Computed values

## BaCaAg₂As₂ [P3̄m1], biaxial ε_∥ = +1%, (112̄0) plane
DFT (r2SCAN) results
min. optical phonon freq. at Γ (imag. as negative): 43.94 cm^-1

## hexagonal Li₃P, under 12 GPa pressure
DFT (PBEsol) results
min. optical phonon freq. at Γ (imag. as negative): 137.3 cm^-1